crystal & space group & theory & result \\
\hline
rhombohedral AgAu4Zn10 & #166 & DFT-r2SCAN & Ag-site V_zz 8.70 ×10²¹ V/m²; asymmetry parameter η of the Ag EFG tensor 0.00 \\
tetragonal SrPd3Te & #107 & DFT-r2SCAN & Sr-site V_zz -0.68 ×10²¹ V/m²; asymmetry parameter η of the Sr EFG tensor 0.00; absolute value of eQV_zz/h at the strontium nucleus 5.01 MHz; position of the highest-frequency peak in the strontium NQR spectrum 0.834 MHz; Te-site V_zz 11.3 ×10²¹ V/m²; asymmetry parameter η of the Te EFG tensor 0.00 \\
Hf2ZrZn & P2/m & DFT-r2SCAN & Zr-site V_zz 3.29 ×10²¹ V/m²; asymmetry parameter η of the Zr EFG tensor 0.84; absolute value of eQV_zz/h at the zirconium nucleus 14.0 MHz; position of the highest-frequency peak in the zirconium NQR spectrum 3.80 MHz; Zn-site V_zz -0.84 ×10²¹ V/m²; asymmetry parameter η of the Zn EFG tensor 0.89 \\
cubic Cs2TlYbF6 & #225 & DFT-r2SCAN & Cs-site V_zz 0.37 ×10²¹ V/m²; asymmetry parameter η of the Cs EFG tensor 0.00; absolute value of eQV_zz/h at the cesium nucleus 0.031 MHz; position of the highest-frequency peak in the cesium NQR spectrum 0.007 MHz; Tl-site V_zz -1.14 ×10²¹ V/m²; asymmetry parameter η of the Tl EFG tensor 0.00 \\